r²SCAN gives Co3Fe2W2Ti3NaAs6(01-13) [P3m1] (spin polarization neglected) (remark: may be polar) a surface energy γ of 1.83 J m-2.
r²SCAN gives AlCu6Si(201) [Pmm2] a surface energy γ of 1.37 J m-2.
r2SCAN+U gives NiMgO2(201) [P4_2/mmc] a surface energy γ of 1.50 J m-2.
r²SCAN predicts that PtSr2(312) [I4/mcm] has a surface energy γ of 0.54 J m-2.
r²SCAN gives the (001) surface of NaAlSi6O(CN2)4N6 [P1] a surface energy γ of 1.31 J m-2.
r²SCAN gives the (110) surface of ThPtSi3 [I4mm] a surface energy γ of 1.18 J m-2.
r²SCAN predicts that TcMoB4(111) [Pmmn] has a surface energy γ of 3.18 J m-2.
r²SCAN gives BiBaK(110) [F-43m] a surface energy γ of 0.35 J m-2.
r²SCAN predicts that ordered In0.25Al0.75P(110) [I-42m] has a surface energy γ of 0.96 J m-2.
r²SCAN gives Sc7Se6S(12-32) [R-3] a surface energy γ of 0.55 J m-2.
r²SCAN gives AlSiCN(10-11) [P3m1] (remark: may be polar) a surface energy γ of 3.26 J m-2.
r²SCAN gives CsGeBi(110) [C222_1] a surface energy γ of 0.16 J m-2.
r²SCAN gives the (010) surface of Na2CaCrRe2B9P15 [Cm] (no spin) a surface energy γ of 1.92 J m-2.
r²SCAN predicts that TiRbF5(110) [Imma] (alt. termination) has a surface energy γ of 0.23 J m-2.
r²SCAN gives HgGe5Si2SbAs(0001) [P3m1] a surface energy γ of 0.04 J m-2.
r2SCAN+rVV10 gives the (10-10) surface of NF3 [R3m] a surface energy γ of 0.07 J m-2.